At the rev-vdW-DF2 level, MeCpH adsorbed on Ir(211) (MeCpH: 1-methylcyclopentadiene) shows a nearest-neighbour C_ads–Ir_surf distance of 2.15 angstrom and a length of the longest C-C bond within the adsorbed species of 1.53 angstrom.